DFT results

A Rh-for-Al substitution (Rh_Al) in Ni2Al3 (space group P-3m1) (the lowest of the inequivalent sites, rich limits set by the pure elements or spontaneous vacancies, ignoring other compounds) was studied in PBEsol on r2SCAN geometries (remark: not checked against measurements), where its solution energy (Ni-rich, Rh from bulk Rh) equals 0.15 eV and its solution energy (Al-rich, Rh from bulk Rh) equals 1.19 eV.
Within harmonic transition-state theory on r2SCAN+rVV10//rev-vdW-DF2, AlH3F* → AlH2F* + H* on Al/Ru-terminated RuAl(110) (remark: the same calculation in rev-vdW-DF2 missed its lab check on barriers; the barrier may be too low, as DFT didn't follow the whole path; the slab's lower magnetic state isn't used) is found to have a log10 of the forward rate constant in s⁻¹ (200 °C) of 12.8, a log10 of the forward rate constant in s⁻¹ (300 °C) of 12.9, a log10 of the forward rate constant in s⁻¹ (400 °C) of 13.0 and a log10 of the backward rate constant in s⁻¹ (300 °C, per site at unit coverages) of 2.0.
A surface O atom (bonded to Ga and Zn, and to Hf of the adsorbate; 0.7 Å below the adsorbate-free surface's top heavy atom) beside the adsorbed product of the step O-Hf(NEtMe)3* + H2O → O-Hf(NEtMe)2(OH)* + HNEtMe (earlier: Hf(NEtMe)4 binds at O-H and loses NEtMe as HNEtMe) on amorphous InGaZnO4 with 6.9 OH per nm² (coverage 0.86 per nm²) was studied in r2SCAN+rVV10 (remark: one small patch, and a learned potential made the glass; the surface is metastable, as it has a lower form; the product may have lower forms), where its bond length O-Ga equals 1.83 Å, its bond length O-Zn equals 1.88 Å and its bond length O-Hf (to the adsorbate) equals 2.17 Å.
Within LDA on PBEsol geometries, random substitution of aluminum by titanium in Al3Ti (space group I4/mmm) (D022 structure, 12.0 per 100 lattice sites, or 16% of the Al sites, begun with parallel moments) (remark: from only two cells; relaxed without spin) is found to have a density of states at the Fermi level of 0.76 states/(eV atom).
Within harmonic transition-state theory on optB88-vdW//rev-vdW-DF2, the reaction Rh(cyclo[C(CHCH3)CHCHCHCH])(cod)* → Rh(cod)* + cyclo[C(CHCH3)CHCHCHCH]* on Rh(211) (cod: 1,5-cyclooctadiene) (remark: the same calculation in rev-vdW-DF2 missed its lab check on barriers) is found to have a log10 of the backward rate constant in s⁻¹ (300 °C, per site at unit coverages) of 0.8.
P on C's site next to P on Si's site in 4H-SiC (space group P63mc) (on the hexagonal site of C and the quasi-cubic site of Si, net spin 1 μB at charge +1 and 0 μB at charge 0) was studied in r²SCAN (remark: one charge is never the lowest (negative U); such values missed their lab check), where its relaxation energy (charge +1, from the geometry of charge 0) equals 0.77 eV, its Huang Rhys factor (charge +1, from the geometry of charge 0) equals 15, its effective phonon energy (charge +1, along the +1/0 configuration coordinate) equals 46 meV, its relaxation energy (charge 0, from the geometry of charge +1) equals 0.50 eV, its Huang Rhys factor (charge 0, from the geometry of charge +1) equals 9.8 and its effective phonon energy (charge 0, along the +1/0 configuration coordinate) equals 46 meV.
Within PBEsol ΔSCF on r2SCAN+rVV10 geometries, a B atom (bonded to 3 Cl, and to N of the surface) of intact adsorbed BCl3 on AlN(10-10) with one NH2 on each surface Al atom and one H on each surface N atom (coverage 1.08 per nm²) (remark: its lab check passed, but had no case like this) is found to have a core-level B 1s binding energy (from the vacuum level of the adsorbate-free surface, calibrated to one measured line) of 196.73 eV.
Within rev-vdW-DF2 on r2SCAN+rVV10 geometries, the reaction Si-O + H2 → Si-H + H-O of one molecule with one Si-O bond in densified a-SiO2 (at one 1.65 Å bond picked for a low product, with the attacked Si bonded to 4 O, and the leaving O to 2 Si at an angle of 124° to the bond) (remark: not checked against measurements; the glass is a bond-switching model) is found to have an energy of the molecule beside the bond before it reacts (relative to the free gas and the empty glass) of 0.24 eV.
HCOOH adsorbed on the clean β-Si3N4(0001) surface (coverage 0.67 per nm², reacted: split into OH (on Si) and CHO (on N and Si), 1 C-O bond opened) was studied in RPBE-D3//r2SCAN+rVV10 (remark: not checked against measurements; the surface is metastable, as it has a lower form; other products may be lower), where its reactive adsorption energy from the gas (negative if exothermic) equals -5.15 eV.
The band of the C-H stretch of CH3 bonded to Al and Hf (the lower in wavenumber of 2 such; one mode per cell) at the reacting site after the step O-H* + AlMe3 → O-AlMe2* + CH4 on HfO2(-111) (monoclinic, hydroxylated, terminal OH 2.3/nm², bridging OH 2.3/nm²) (1.3 nm² cell) was studied in rev-vdW-DF2 (remark: the product may have lower forms), where its mean length of the stretching bonds equals 1.113 Å.
Interstitial Ru in WO3 (space group P21/c) was studied in HSE06 (remark: a lower state may be missing; a less sure level; less sure for a partly filled d or f shell; the host's gap is unsure; this method missed its lab check), where its transition level above valence band (+5/+4) equals 1.40 eV, its transition level below conduction band (+5/+4) equals 1.76 eV, its transition level above valence band (+4/+3) equals 2.06 eV, its transition level below conduction band (+4/+3) equals 1.11 eV, its transition level above valence band (+3/+2) equals 2.49 eV and its transition level below conduction band (+3/+2) equals 0.67 eV.
CCHNH2 adsorbed on CoSi2(110) exposing both Co and Si atoms was studied in rev-vdW-DF2, where its net Bader charge on the adsorbate equals -1.19 e, its work function change on adsorption (one adsorbate per 1.21 nm²) equals -0.95 eV and its highest harmonic wavenumber of the adsorbate equals 3602 cm-1.